Computed values

1. 4H-silicon carbide, B_C-Cl_C, 4H polytype, charge +1, spin 1/2, on the hexagonal site of C and the quasi-cubic site of C, about Cs symmetry, nucleus: B with 4 Si at 1.85 to 1.94 Å, part of the defect, 5.39 Å from the atom with the most spin: HSE06 hybrid DFT (remark: in a test radical the isotropic part was over 25% off the all-electron value) isotropic ¹¹B hyperfine coupling constant -0.01 MHz, A_dip(¹¹B) (A∥ = A_iso + 2A_dip) 0.13 MHz
2. zinc-blende boron nitride, C_B-H_i, charge -1, spin 1/2, about Cs symmetry, nucleus: B with 4 N at 1.54 to 1.57 Å, 2.43 Å from the atom with the most spin, mean of 2 alike: HSE06 hybrid DFT (remark: this charge is never the stable one; in a test radical the isotropic part was over 25% off the all-electron value) isotropic ¹¹B hyperfine coupling constant 17.1 MHz, A_dip(¹¹B) (A∥ = A_iso + 2A_dip) 1.95 MHz
3. wurtzite GaN [P63mc], B on Ga's site next to Sc on Ga's site, charge +1, spin 1/2, about Cs symmetry, nucleus: B with 3 N at 1.49 to 1.53 Å, part of the defect, 2.82 Å from the atom with the most spin: PBEsol on HSE06 geometries isotropic ¹¹B hyperfine coupling constant 0.72 MHz, A_dip(¹¹B) (A∥ = A_iso + 2A_dip) 0.51 MHz, ¹¹B quadrupolar coupling constant CQ 3.29 MHz, spin-up minus spin-down electron count in the atom's Voronoi cell 0.001 electrons
4. ZB indium phosphide, B_In-H_i, charge 0, spin 1/2, about C3v symmetry, nucleus: B with 1 H at 1.27 Å and 3 P at 2.04 Å, part of the defect, 3.21 Å from the atom with the most spin: PBEsol on HSE06 geometries (remark: this charge is never the stable one) isotropic ¹¹B hyperfine coupling constant 88.2 MHz, A_dip(¹¹B) (A∥ = A_iso + 2A_dip) 12.9 MHz, ¹¹B quadrupolar coupling constant CQ -0.85 MHz, spin-up minus spin-down electron count in the atom's Voronoi cell 0.125 electrons
5. Si2N2O [Cmc21], B on Si's site next to N on O's site, charge +1, spin 1/2, about C1 symmetry, nucleus: B with 3 N at 1.47 to 1.48 Å, part of the defect, 3.42 Å from the atom with the most spin: HSE06 hybrid DFT (remark: in a test radical the isotropic part was over 25% off the all-electron value) isotropic ¹¹B hyperfine coupling constant -0.02 MHz, A_dip(¹¹B) (A∥ = A_iso + 2A_dip) 0.53 MHz
6. wurtzite aluminum nitride, B_Al-B_Al, charge -1, spin 1/2, about C1 symmetry, nucleus: B with 3 N at 1.58 to 1.59 Å, part of the defect and with the most spin: DD-PBE0 on HSE06 geometries (remark: this charge is never the stable one) isotropic ¹¹B hyperfine coupling constant 93.6 MHz, A_dip(¹¹B) (A∥ = A_iso + 2A_dip) 32.8 MHz, ¹¹B quadrupolar coupling constant CQ 0.20 MHz, spin-up minus spin-down electron count in the atom's Voronoi cell 0.473 electrons
7. ZB gallium arsenide, B_Ga-O_As, charge 0, spin 1/2, about C3v symmetry, nucleus: B with 3 As at 2.06 Å, part of the defect and with the most spin: HSE06 hybrid DFT (remark: this charge is never the stable one; in a test radical the isotropic part was over 25% off the all-electron value) isotropic ¹¹B hyperfine coupling constant 117 MHz, A_dip(¹¹B) (A∥ = A_iso + 2A_dip) 31.5 MHz